Calculated properties

HSE06 ΔSCF gives a Ge atom (bonded to 1 Si at 2.42 Å and 2 Ge at 2.45 to 2.60 Å; 2.0 Å from the defect's centre; 4.9 Å into the Si0.5Ge0.5 from the interface) at a Si vacancy (charge 0; 3.5 Å into the Si0.5Ge0.5 from the interface) in a stack of commensurately grown Si0.5Ge0.5 on the (001) surface of silicon (remark: atoms' shifts narrowly missed their lab check; one small model of the interface) a Ge 2p core-level shift (CLS) from the mean binding energy inside the Si0.5Ge0.5 in the absence of the defect of -0.01 eV.